DFT results

Compound, Symmetry, Case, Functional, Remark, Result
ilmenite lithium niobate, -, "point defect Ir_Nb, 1 in 8", PBEsol, -, substitutional energy 8.15 eV
Cd1 Cs1 Li1 O2, No. 12, -, mBJ, -, calculated energy gap 3.09 eV
C2N2H5Cl, No. 36, -, HISS, -, calculated Eg^dir 7.416 eV
Ba2Ge2As3P, C2, -, PBEsol+D3(BJ), -, excess enthalpy over a mechanical mixture of I-42d BaGeP2 and I-42d BaGeAs2 1.037 meV per atom
Ag2CrO2, -, "(10-10) film, about 10 Å thick, with Au for the outermost Ag", r2SCAN, doubtful, E_vac − EF 5.04 eV
La12AsPS10, C2/m, -, PET-OMat-S (machine-learned potential), -, average volume per atom 26.0 Å³ per atom
S2 Sc3 Se1(001) surface, No. 71, 22.2 Å film, LDA, doubtful: it includes the strain energy of another functional's geometry, surface formation energy 1.48 J/m^2
Cs2 Pd1 S2, No. 71, "point defect Cl_S, 1 in 14", GW (G0W0 from r2SCAN), -, calculated width of the largest electronic gap close to EF 1.589 eV; calculated occupied-unoccupied gap 1.589 eV
Pt1 S6 Sn2, No. 148, -, HSE06+D3, -, calculated energy gap 2.51 eV
Ca1 Ga2 Pt2(100) surface, No. 129, 6.1 Å film, r2SCAN+rVV10, -, density of electronic states g(E) within roughly 0.2 eV on either side of the Fermi level 0.259 states/eV per atom
Co2 Fe3(110) surface, No. 123, 5.9 Å film, MACE-MPA-0 (machine-learned potential), -, surface formation energy 2.40 J/m^2
Au2 Cu3 In1 Sn6(10-10) surface, No. 164, 11.2 Å film, r2SCAN+SOC, doubtful: it includes the strain energy of another functional's geometry, surface formation energy 0.59 J/m^2